{"formula": "monoclinic In4Sn", "sg": "C2/m, no. 12", "case": "-0.75% biaxial strain in the (001) plane", "xc": "PBE", "density of states within about 0.2 eV of the Fermi level [states/eV per atom]": 0.450, "mean in-plane stress, positive in tension [GPa]": -0.655}
{"formula": "hexagonal B2C2MnRh3", "sg": "P-6m2, no. 187", "case": "-1.2% uniaxial strain along [0001]", "xc": "LDA", "density of states within about 0.2 eV of the Fermi level [states/eV per atom]": 0.292, "energy relative to the unstrained cell [meV/atom]": 0.517, "uniaxial stress, positive in tension [GPa]": -1.280}
{"formula": "monoclinic Mg4PdZn", "sg": "C2/m, no. 12", "case": "+1% uniaxial strain along [010], other dimensions held", "xc": "PBE", "density of states within about 0.2 eV of the Fermi level [states/eV per atom]": 0.280}
{"formula": "BiSc2InN4", "sg": "P4/mmm", "xc": "WC", "density of states within about 0.2 eV of the Fermi level [states/eV per atom]": 0.129}
{"formula": "B1 LaSe", "xc": "PBE", "density of states within about 0.2 eV of the Fermi level [states/eV per atom]": 0.631, "mean Fermi velocity [10⁵ m/s]": 6.556}
{"formula": "L12 PtNi3", "sg": "Pm-3m", "xc": "PBEsol", "density of states within about 0.2 eV of the Fermi level [states/eV per atom]": 1.646, "mean Fermi velocity [10⁵ m/s]": 2.531, "spin polarisation near the Fermi level [%]": -67.45, "largest spin moment on one atom [μB]": 0.762}
{"formula": "monoclinic Pt3Si4Ti", "sg": "Pm, no. 6", "xc": "PBE", "density of states within about 0.2 eV of the Fermi level [states/eV per atom]": 0.568}
{"formula": "trigonal Cd2FN", "sg": "P-3m1, no. 164", "case": "on the lattice of Ca2NF", "xc": "r2SCAN", "density of states within about 0.2 eV of the Fermi level [states/eV per atom]": 0.157, "mean Fermi velocity [10⁵ m/s]": 1.940}
{"formula": "tetragonal Al2CuIr", "sg": "P4/mmm, no. 123", "xc": "PBE", "density of states within about 0.2 eV of the Fermi level [states/eV per atom]": 0.274, "mean Fermi velocity [10⁵ m/s]": 7.032}
{"formula": "tetragonal CN3Nb2Ta2", "sg": "I4/mmm, no. 139", "xc": "LAK", "density of states within about 0.2 eV of the Fermi level [states/eV per atom]": 0.454}
{"formula": "orthorhombic GeTa2Te", "sg": "Imm2, no. 44", "case": "+3% biaxial strain in the (010) plane", "xc": "PBE", "density of states within about 0.2 eV of the Fermi level [states/eV per atom]": 0.247, "mean Fermi velocity [10⁵ m/s]": 3.941, "energy relative to the unstrained cell [meV/atom]": 22.78, "mean in-plane stress, positive in tension [GPa]": 6.008}
{"formula": "Mo2Zr2TiN5", "sg": "R-3m", "xc": "SCAN", "remark": "doubtful: the k-mesh, or the interpolation on it, may be too coarse", "density of states within about 0.2 eV of the Fermi level [states/eV per atom]": 0.481}
{"formula": "trigonal CGe2K2S", "sg": "P3m1, no. 156", "case": "on the lattice of K2Sn2CS", "xc": "LDA", "density of states within about 0.2 eV of the Fermi level [states/eV per atom]": 0.643}
{"formula": "tetragonal GeIrRuSi", "sg": "P4mm, no. 99", "case": "+0.5% biaxial strain in the (001) plane", "xc": "optB88-vdW", "density of states within about 0.2 eV of the Fermi level [states/eV per atom]": 0.570, "mean Fermi velocity [10⁵ m/s]": 4.230, "energy relative to the unstrained cell [meV/atom]": 0.875, "mean in-plane stress, positive in tension [GPa]": 1.505}
{"formula": "hcp Al", "case": "+0.5% biaxial strain in the (0001) plane", "xc": "PBE", "density of states within about 0.2 eV of the Fermi level [states/eV per atom]": 0.423, "mean Fermi velocity [10⁵ m/s]": 14.67, "energy relative to the unstrained cell [meV/atom]": 0.463, "mean in-plane stress, positive in tension [GPa]": 0.719}
{"formula": "face-centered cubic Pb", "xc": "PBE", "remark": "doubtful", "density of states within about 0.2 eV of the Fermi level [states/eV per atom]": 0.525}